Computed values

rev-vdW-DF2 on r²SCAN+rVV10 geometries gives the reaction Si-N + HCl → Si-Cl + H-N of one molecule with one Si-N bond in Si-rich hydrogenated amorphous silicon nitride (a-SiN:H, 13 at.% H, Si52N56H16 supercell) (at the bond with the lowest transition state found) (remark: barely checked against measurements; the glass is a bond-switching model; probably about 0.2 eV too low, to judge by coupled cluster on molecules; the attacked bond doesn't fully break) a barrier to reaction from the molecule's energetically most favourable state beside the bond of 0.14 eV.
HSE06-D3(BJ)//r²SCAN+rVV10 predicts that the etch step (*Ge)GeCl3 + Br(g) → *Ge• + GeBrCl3(g) (Br• breaking the last Ge-Ge back bond; once the site has reacted with 2 Cl2) on dimer-reconstructed Ge(100)-(2×1) surface with each dimer atom capped by one Cl (1.28 nm² cell) (remark: this method missed its lab check on barriers; includes the strain of a crowded layer; semilocal DFT tends to lower or remove radicals' barriers) has an E(TS) − E(adsorbed state) of 0.56 eV and a backward barrier from the adsorbed product state of 3.28 eV.
RPBE//r²SCAN+rVV10 gives the reaction As(CH3)3(g) → As(CH3)2* + CH3* (dissociative adsorption; As(CH3)2 goes to the Sb atom and CH3 to the Ga atom) at two bonded surface atoms (bare Ga and bare Sb) on clean GaSb (110) facet (1.58 nm² cell) (remark: r2SCAN+rVV10 missed its lab check on barriers; a lower path may exist; one fragment hasn't reached its own site) a barrier height referenced to the adsorbed state of 2.17 eV and an apparent activation energy (TS relative to the separated reactants) of 2.05 eV.
RPBE//r²SCAN+rVV10 predicts that the etch step (*Ge)(*GeH)(*Si)Si(OH) + HF(g) + HF(g) → (*Ge)(*GeH)(*Si)SiF + HF(g) + H2O(g) (HF replacing OH, with a second HF as the proton's relay) on Si0.5Ge0.5(100) terminated by Si(OH)–Ge(H) dimers, on alternate sides of the row (at a site where one Si atom starts bonded to O at 1.66, Si at 2.37, Ge at 2.39, Ge at 2.46 Å, 1.22 nm² cell) (remark: r2SCAN+rVV10 missed its lab check on barriers; one random arrangement of the alloy) has an E(TS) − E(adsorbed state) of 0.89 eV, an energy of the transition state relative to the isolated reactants of 0.40 eV, a backward barrier from the adsorbed product state of 1.05 eV and an overall activation energy with desorption included, taken as the largest climb from any state to a later one of 0.89 eV.
RPBE//r²SCAN+rVV10 predicts that the reaction TiCl4 → TiCl3* + Cl* (dissociative adsorption) on bare Ni(111) facet (0.83 nm² cell) (remark: r2SCAN+rVV10 missed its lab check on barriers) has an Ea,fwd, largest local-minimum-to-saddle rise of 0.08 eV, an apparent activation energy (TS relative to the separated reactants) of 0.05 eV, a reverse barrier from an intermediate of 0.30 eV and a ΔE‡_overall, largest rise from any state to a subsequent one of 0.27 eV.
HSE06-D3(BJ)//r²SCAN+rVV10 gives the etch step (*Si)(*SiH)2Si• + BCl3(g) → (*Si)(*SiH)2SiCl + BCl2(g) (the dangling bond taking Cl from BCl3) on H-terminated Si(110) (one H per surface Si atom) (1.25 nm² cell) (remark: this method missed its lab check on barriers; semilocal DFT tends to lower or remove radicals' barriers) an E_act (adsorbed reactants → TS) of 1.05 eV, an E(TS) − E(separated reactants) of 0.68 eV, a backward barrier from the surface-bound products of 0.12 eV and an effective barrier (largest energy rise from an earlier to a later state along the pathway, including desorption) of 1.23 eV.
RPBE//r²SCAN+rVV10 gives the reaction Zn-O-H* + Sn(NMe2)4 → Zn-O-Sn(NMe2)3* + HNMe2 (next cycle's ligand exchange; following O-H* + ZnMe2 → O-ZnMe* + CH4 and then O-ZnMe* + H2O → O-Zn(OH)* + CH4; the grafted Zn is bonded to one O and one OH of the surface) on α-cristobalite SiO2(101) with 4.9 single silanols per nm² (1.63 nm² cell) (remark: r2SCAN+rVV10 missed its lab check on barriers; the barrier may be largely the molecule's release from another site) an E_act (adsorbed reactants → TS) of 0.14 eV, a ΔE‡ relative to separated reactants of -0.06 eV, a backward activation energy from the adsorbed product complex of 0.52 eV and an effective barrier with desorption included (largest climb from any state to a later one along the reaction path) of 0.14 eV.
r²SCAN+rVV10 gives the reaction OH* + MeOH → OMe* + H2O (surface group's replacement) on hydroxylated wurtzite ZnO(0001), with 5.6 bridging OH per nm² (1.08 nm² cell) (remark: not checked against measurements; a barrierless path may exist; the polar slab has an unscreened field; the product isn't quite the equation's; the saddle may be that of another motion) a barrier height referenced to the adsorbed state of 0.04 eV, an apparent activation energy (TS relative to the separated reactants) of -0.99 eV, a backward barrier from the adsorbed products of 0.25 eV and an overall reaction barrier, maximum energy rise from any state to a subsequent state, including product desorption of 1.39 eV.
rev-vdW-DF2 on r²SCAN+rVV10 geometries predicts that the reaction Si-O + H2 → Si-H + H-O of one molecule with one Si-O bond in a-MgSiO3 (at one 1.56 Å bond picked for a low transition state, with the attacked Si bonded to 4 O, and the leaving O to 1 Si and 1 Mg at an angle of 144° to the bond) (remark: barely checked against measurements; a learned potential made the glass; probably about 0.2 eV too low, to judge by coupled cluster on molecules; the search is unsure in glasses with a metal; includes the molecule's move from another atom, where it may react more easily; the attacked bond doesn't fully break) has a barrier to reaction from the molecule's energetically most favourable state beside the bond of 1.71 eV.
RPBE//r²SCAN+rVV10 gives the reaction SiH3* → SiH2* + H* (decomposition of an adsorbed fragment; the group's H moves to a surface C atom that is bonded to its site) at two bonded surface atoms (C-SiH3 and bare C) on otherwise H-covered diamond(110) (1.07 nm² cell) (remark: r2SCAN+rVV10 missed its lab check on barriers; the reference surface relaxed to a lower form) a reaction barrier of 0.96 eV and a reverse barrier of 1.05 eV.
rev-vdW-DF2 on r²SCAN+rVV10 geometries predicts that the reaction Al-O + H2 → Al-H + H-O of one molecule with one Al-O bond in amorphous LaAlO3 (at one 1.78 Å bond picked as typical, with the attacked Al bonded to 4 O, and the leaving O to 2 Al and 1 La at angles of 114° and 122° to the bond) (remark: barely checked against measurements; a learned potential made the glass; other bonds change too; probably about 0.2 eV too low, to judge by coupled cluster on molecules; the search is unsure in glasses with a metal; includes the molecule's move from another atom, where it may react more easily) has a barrier to reaction from the molecule's energetically most favourable state beside the bond of 1.94 eV.
RPBE//r²SCAN+rVV10 predicts that the etch step (*N)2(*NH)Si(NH2) + HF(g) + H2O(g) → (*N)(*NH)SiF(NH2) + *NH + H2O(g) (HF breaking the Si-N back bond (to *N), with H2O as the proton's relay) on β-Si3N4(0001) surface with 6.0 NH2 and 6.0 NH groups per nm² (1.50 nm² cell) (remark: r2SCAN+rVV10 missed its lab check on barriers) has an E(TS) − E(adsorbed state) of 2.42 eV, an energy of the transition state relative to the isolated reactants of 1.75 eV and a backward barrier from the adsorbed product state of 0.59 eV.
HSE06-D3(BJ)//r²SCAN+rVV10 predicts that the ligand transfer Cl* + Ga(CH3)3 → CH3* + GaCl(CH3)2, which hands CH3 to a top Cu atom (originally bonded to 3 Cl) on CuCl(110) (1.60 nm² cell) (remark: r2SCAN+rVV10 missed its lab check on barriers; a higher saddle may lie on the way; a lower path may exist; other bonds change too; the whole slab distorted, so it may not be the real surface) has an E(TS) − E(adsorbed state) of 1.30 eV, an energy of the transition state relative to the isolated reactants of 0.62 eV and a backward barrier from the adsorbed product state of 0.77 eV.
RPBE//r²SCAN+rVV10 predicts that the reaction O-H* + Ti(NMe2)4 → O-Ti(NMe2)3* + HNMe2 (first ligand exchange) on hydroxylated MgO(111), with 13.1 bridging OH per nm² (0.91 nm² cell) (remark: r2SCAN+rVV10 missed its lab check on barriers; a higher saddle may lie on the way; crowded by its periodic images) has an E_act (adsorbed reactants → TS) of 1.92 eV, a ΔE‡ relative to separated reactants of 2.58 eV, a backward activation energy from the adsorbed product complex of 0.86 eV and an effective barrier with desorption included (largest climb from any state to a later one along the reaction path) of 2.58 eV.
RPBE//r²SCAN+rVV10 gives the reaction O-H* + Ge2H6 → O-GeH3* + GeH4 (first ligand exchange; GeH3 = germyl) on hydroxylated m-HfO2(-111) slab carrying 2.3 terminal OH and 2.3 bridging OH groups per square nanometre (1.31 nm² cell) (remark: r2SCAN+rVV10 missed its lab check on barriers) an E_act (adsorbed reactants → TS) of 1.30 eV, a ΔE‡ relative to separated reactants of 1.56 eV, a backward activation energy from the adsorbed product complex of 0.97 eV and an effective barrier with desorption included (largest climb from any state to a later one along the reaction path) of 1.56 eV.
HSE06-D3(BJ)//r²SCAN+rVV10 gives the reaction NH3(g) + CH3* → NH2* + CH4(g) (exchange with a surface group; the molecule's H atom bonds to the surface group's C atom, and the rest of the molecule stays on the surface) at a surface Ga atom on clean GaN(10-10) apart from one Mg atom occupying the nearest like top-layer site not bonded to the site (a neighbouring N bears H, 1.32 nm² cell) (remark: not checked against measurements) a barrier height referenced to the adsorbed state of 1.63 eV, an apparent activation energy (TS relative to the separated reactants) of 0.02 eV and a backward barrier from the adsorbed products of 0.90 eV.